Crystal & Space group & Functional & Average DOS within approximately ±0.2 eV of the Fermi level [states/eV per atom] \\
\hline
orthorhombic Sn$_{2}$Zr & Fddd, orthorhombic & LDA & 0.388 \\
orthorhombic Sn$_{2}$CGe & Pmm2, orthorhombic & PBE & 0.453 \\